First-principles data

r2SCAN+U run on CoMnAlO4 in P4_122, #91 finished: hole mass (in the ab plane) = 5.9 m_e, hole mass (along c) = 13 m_e